MnTiTe4 [#164], [11-20]–[0001] shear strain: +2.25% by HSE03 -> computed energy gap 0.00 eV
ordered TiMoS2.5Te1.5 [#156] by HSE12s -> computed energy gap 0.00 eV
As2Se3 (arsenic(III) selenide) [#12], +1.5% [100] uniaxial strain by GW (G₀W₀@HSE06) -> computed energy gap 1.28 eV; vs experiment: unstrained As2Se3 (amorphous): optical gap = 1.8 eV (bulk glass)
chalcopyrite-type zinc tin antimonide, biaxial ε_∥ = -0.75%, (110) plane by HISS -> computed energy gap 0.93 eV; vs experiment: unstrained ZnSnSb2 (chalcopyrite, I-42d): band gap = 0.4 eV (298 K)
ordered Hf0.5Zr0.5B2 [#51], periodic 2/2 multilayer by HSE -> computed energy gap 0.00 eV
ordered ZnSe0.25S0.75 [#215] by HSE -> computed energy gap 3.04 eV
SrSe3 [#113] by GW (G₀W₀@HSE06) -> computed energy gap 2.52 eV
orthorhombic tricopper germanide, (010)-plane biaxial strain: +3%, cell clamped out of plane by GGA-PBEsol -> computed energy gap 0.00 eV
In2ZnCu2Se3S2 [#8] by r2SCAN+D3(BJ)-ATM -> computed energy gap 0.32 eV
FeCr3Mo2 [#166], -3% [11-20] uniaxial strain by OFR2 -> computed energy gap 0.00 eV
MoVN2 [#38] by r²SCAN -> computed energy gap 0.00 eV
BiInRb2I6 [#148], (11-20)-plane biaxial strain: -3.6%, cell clamped out of plane by HSE -> computed energy gap 0.68 eV
Ga4V2Mg [#139] by r²SCAN -> computed energy gap 0.00 eV
Ag2HfWO6 [R-3], on the lattice of Na2HfWO6 by r²SCAN -> computed energy gap 1.93 eV
ordered W0.25Mo0.75Se2 [#187] by r2SCAN+rVV10 -> computed energy gap 0.98 eV
SrCdAgSn2 [I-4m2] by HSE -> computed energy gap 0.00 eV
AlGaScN3 [#44], biaxial ε_∥ = -1%, (001) plane by TASK -> computed energy gap 2.51 eV
CO2 (carbon dioxide) [#119] by MN12-SX -> computed energy gap 10.69 eV
ordered YGa1.5Al1.5 [#47] by LDA -> computed energy gap 0.00 eV
NiV [Pm-3m] by r2SCAN+rVV10 -> computed energy gap 0.00 eV
AuCs5Cl4 [#139] by HISS -> computed energy gap 3.15 eV
Ti3MnFe2 [P4/mmm], at 4 GPa by WC -> computed energy gap 0.00 eV
KRb2Cu3AsP [R3m] by HSE -> computed energy gap 2.07 eV
La6As2SbBi3 [#12], 1.5 GPa by HSE -> computed energy gap 0.00 eV